Task: estimate the RPBE-D3//r²SCAN+rVV10 result for GaMe3 adsorbed on bare Ge(100), with buckled dimers (p(2×2)) (molecular adsorption, coverage 0.78 nm⁻²) (remark: the same calculation in r2SCAN+rVV10 missed its lab check; distant slab atoms move, so it may depend on the cell's size; at best metastable, as a reacted form is lower in r2SCAN+rVV10).
Answer: ΔE_ads (negative means binding) -0.34 eV

Q: What does rev-vdW-DF2//r²SCAN+rVV10 give for WF6 adsorbed on bare Si0.5Ge0.5(100), with buckled dimers (p(2×2)) (coverage 0.82 per nm², intact) (remark: the same calculation in r2SCAN+rVV10 missed its lab check; its spin isn't that in which it was relaxed; the gap nearly closes, so it's sensitive to the cell and method; one random arrangement of the alloy; at best metastable, as a reacted form is lower in r2SCAN+rVV10)?
A: The ΔE_ads (negative means binding) is -0.47 eV.

Q: What does rev-vdW-DF2//r²SCAN+rVV10 give for HF on the fully Si–Cl terminated Si(111) surface (molecular adsorption, coverage 0.87 nm⁻²) (remark: not checked against measurements)?
A: The ΔE_ads (negative means binding) is -0.13 eV.

Q: What does rev-vdW-DF2 give for CO adsorbed on the clean β-Mo2N(001) surface (molecular adsorption, coverage 0.69 nm⁻²) (remark: the same calculation in r2SCAN+rVV10 missed its lab check; the surface is metastable, as it has a lower form)?
A: The ΔE_ads (negative means binding) is -1.92 eV.

Task: estimate the RPBE-D3//r²SCAN+rVV10 result for AlMe3 adsorbed on hydroxylated monoclinic HfO2(001), with 7.6 bridging OH per nm² (molecular adsorption, coverage 0.95 nm⁻²) (remark: not checked against measurements; counts from the monomer, though the vapour can be largely dimers).
Answer: ΔE_ads (negative means binding) -1.35 eV

Q: What does rev-vdW-DF2//r²SCAN+rVV10 give for O2 adsorbed on the α-cristobalite SiO2 (101) surface with 2.4 OSiMe3 nm⁻² and 2.4 OH nm⁻² (molecular adsorption, coverage 0.61 nm⁻²) (remark: not checked against measurements; one of several forms of this termination; at best metastable, as a reacted form is lower in r2SCAN+rVV10)?
A: The ΔE_ads (negative means binding) is -0.17 eV.

Task: estimate the RPA@PBEsol//r²SCAN+rVV10 result for pyridine adsorbed on amorphous Si3N4 with 4.3 NH2 and 4.3 NH per nm² (molecular adsorption, coverage 0.86 nm⁻²) (remark: not checked against measurements; one small patch, and a learned potential made the glass; the surface is metastable, as it has a lower form).
Answer: ΔE_ads (negative means binding) -0.54 eV

Q: What does r²SCAN+rVV10 give for H2/C54-TiSi2(001), clean surface (molecular adsorption, coverage 0.64 nm⁻²) (remark: not checked against measurements; the thin slab distorts; the surface is metastable, as it has a lower form)?
A: The ΔE_ads (negative means binding) is -0.43 eV.

Q: What does RPBE//rev-vdW-DF2 give for NH3 adsorbed on Rh(111) precovered with 2.0 CH2CHCH2 per nm² (1.01 nm² cell) (remark: the same calculation in rev-vdW-DF2 missed its lab check on clean surfaces)?
A: The binding energy to the surface (negative if bound) is -0.35 eV and the ΔΔE_ads vs. clean surface (positive = weaker binding) is 0.24 eV.

Q: What does RPBE//rev-vdW-DF2 give for the CH3OH adsorbate on Ir(111) precovered with ethylcyclopentadienyl at an areal density of 1.9 nm⁻² (simulation cell of 1.61 nm² in the surface plane) (remark: the same calculation in rev-vdW-DF2 missed its lab check on clean surfaces)?
A: The binding energy to the surface (negative if bound) is 0.18 eV.

Task: estimate the r²SCAN+rVV10 in VASP result for SiF4/Ru(0001), clean surface (molecular adsorption, coverage 0.99 nm⁻²) (remark: this method missed its lab check).
Answer: ΔE_ads (negative means binding) -0.36 eV

Task: estimate the r²SCAN+rVV10 result for B2H6 adsorption on clean Ia-3 Y2O3(111) (molecular adsorption, coverage 0.52 nm⁻²) (remark: not checked against measurements; at best metastable, as a reacted form is lower in r2SCAN+rVV10).
Answer: ΔE_ads (negative means binding) -0.67 eV